tetragonal MoCrAl [I4mm] by DFT-PBE -> DOS within ~0.2 eV of EF 0.867 states/eV per atom, average Fermi velocity 2.856 10⁵ m/s
(001)-oriented cubic NiO surface [Fm-3m], 12.6 Å thick film by revPBE (remark: not the ground state) -> DOS within ~0.2 eV of EF 0.667 states/eV per atom, maximum spin magnetic moment on a single atom 1.467 Bohr magnetons
CsCl-type CoAl by DFT-r2SCAN -> DOS within ~0.2 eV of EF 0.357 states/eV per atom, average Fermi velocity 3.236 10⁵ m/s
Ru2CoNi3Al6 [Cmmm], (010) surface, 6.2 Å film by r2SCAN+rVV10 -> DOS within ~0.2 eV of EF 0.502 states/eV per atom
cubic TiMoRe2 [Fm-3m] by r2SCAN+SOC -> DOS within ~0.2 eV of EF 0.305 states/eV per atom, average Fermi velocity 3.580 10⁵ m/s
MgMnGe, (001) film, about 13 Å thick, with Al for the outermost Mg by DFT-PBE (remark: doubtful) -> DOS within ~0.2 eV of EF 0.573 states/eV per atom, spin polarisation near the Fermi level -13.85 %
(11-20)-oriented hexagonal CrNbC2 surface [P-6m2], 5.8 Å thick film by DFT-r2SCAN (remark: doubtful) -> DOS within ~0.2 eV of EF 0.843 states/eV per atom
(001)-oriented orthorhombic LaCoAl4 surface [Pmma], 6.9 Å thick film by DFT-PBEsol -> DOS within ~0.2 eV of EF 0.897 states/eV per atom
hexagonal TaNbC2 [P-6m2] by DFT-PBE -> DOS within ~0.2 eV of EF 0.810 states/eV per atom, average Fermi velocity 3.578 10⁵ m/s
orthorhombic HfZrN [Pmn21] by DFT-PBEsol -> DOS within ~0.2 eV of EF 0.455 states/eV per atom, shear modulus (VRH average) 95.31 GPa, Hill-averaged Young's modulus 245.4 GPa, νH 0.287, longitudinal wave speed cL in a polycrystal 5.593 km s⁻¹, S-wave velocity of the polycrystalline material 3.056 km s⁻¹
BaNi2As2 [C2/m], (001) surface, 11.9 Å film by DFT-PBE -> DOS within ~0.2 eV of EF 0.683 states/eV per atom
ZrC, (001) film, thickness: approx. 9 Å by RPBE -> DOS within ~0.2 eV of EF 0.163 states/eV per atom
orthorhombic WMoSi4 [Cmmm] by DFT-PBE (remark: doubtful) -> DOS within ~0.2 eV of EF 0.087 states/eV per atom
Si2CGe [P3m1], (11-20) surface, 3.5 Å film by DFT-PBEsol -> DOS within ~0.2 eV of EF 0.180 states/eV per atom
MoNi, (001) film, thickness ≈ 11 Å, indexed as {001} in the underlying tetragonal cell, W substituted for the outermost Mo by DFT-PBE -> DOS within ~0.2 eV of EF 1.417 states/eV per atom, spin polarisation near the Fermi level 3.73 %, maximum spin magnetic moment on a single atom 0.307 Bohr magnetons
(010)-oriented orthorhombic CoFe surface [Cmme], 7.9 Å thick film by WC -> DOS within ~0.2 eV of EF 1.062 states/eV per atom, spin polarisation near the Fermi level -70.94 %, maximum spin magnetic moment on a single atom 2.778 Bohr magnetons
Zr2SiGe [P21/m] by DFT-r2SCAN -> DOS within ~0.2 eV of EF 0.238 states/eV per atom
Cu, (001) film, about 14 Å thick by r2SCAN+rVV10 (remark: doubtful) -> DOS within ~0.2 eV of EF 0.305 states/eV per atom
(001)-oriented orthorhombic SrPtIn2 surface [Cmcm], 12.0 Å thick film by DFT-PBE (remark: doubtful) -> DOS within ~0.2 eV of EF 0.575 states/eV per atom
(001)-oriented tetragonal Zr2TaC2N surface [I4/mmm], 6.8 Å thick film by DFT-PBEsol -> DOS within ~0.2 eV of EF 0.288 states/eV per atom
(11-20)-oriented rhombohedral Hf4C3N surface [R-3m], 8.2 Å thick film by DFT-PBE -> DOS within ~0.2 eV of EF 0.285 states/eV per atom
(110)-oriented tetragonal NiAgCu2Al2 surface [P4mm], 4.3 Å thick film by DFT-PBE (remark: doubtful) -> DOS within ~0.2 eV of EF 0.485 states/eV per atom
hexagonal InGa3C3 [P-6m2] by DFT-PBEsol -> DOS within ~0.2 eV of EF 0.266 states/eV per atom, shear modulus (VRH average) 30.60 GPa, Hill-averaged Young's modulus 85.10 GPa, c11 230.9 GPa, c12 112.8 GPa, c13 59.17 GPa
monoclinic WMoTe4 [Pm], sheet, 1 layer thick by PBE+D3(BJ) -> DOS within ~0.2 eV of EF 0.186 states/eV per atom